formula  system  theory  remark  adsorption-induced vacuum level shift ΔE$_{vac}$ (relative to the surface without adsorbate) [eV]
hydroxylated α-Al$_2$O$_3$(0001) slab carrying 15.3 bridging OH groups per square nanometer of surface  intact adsorbed SiPh(OMe)3, adsorbate coverage of 0.73 per nm²  r²SCAN on r²SCAN+rVV10 geometries  -  -0.39
Ge(100)(2×1) with 0.5 ML OH and 0.5 ML H paired on each dimer, with OH confined to one side of the row  reacted HfCl4 (split into Cl3HHfO (with OH from the slab, on O) and Cl (on Ge)), adsorbate coverage of 0.78 per nm²  r²SCAN on r²SCAN+rVV10 geometries  other products may be lower  0.97